Simulation summary

Crystal; Symmetry; Case; Theory; Result
ordered Ge₀.₇₅Si₀.₂₅; No. 115; at 8 GPa; GFN1-xTB (tight binding); volume per atom 21.7 Å³/atom
GaIn3N3As; P3m1; -; HSE06 hybrid DFT; heat of formation 0.10 eV/atom
WTa; No. 67; -; GGA-PBEsol; incompressibility 261 GPa
Ga₃Pd₂; No. 164; -; rVV10; volume per atom 17.5 Å³/atom